Computed values

compound; space group; case; functional; remark; defect formation energy with E_F halfway between the VBM and CBM [eV]
tetragonal MgGeN2; #122; Gd_Mg center, μ_i fixed by the host's decomposition phases; r2SCAN with HSE06 band edges; -; 1.33
triclinic SrSb2F12; #2; Si_Sb center, at the defect's most favorable μ limit; r2SCAN+rVV10 with HSE06 band edges; further charges may be stable; 0.44
B-Nb2O5; -; P_Nb center, at the defect's most favorable μ limit; r2SCAN with HSE06 band edges; -; 2.96
monoclinic GaAl2Sb3; #9; Al_i center, at the defect's most favorable μ limit; r2SCAN+rVV10 with HSE06 band edges; further charges may be stable; 1.77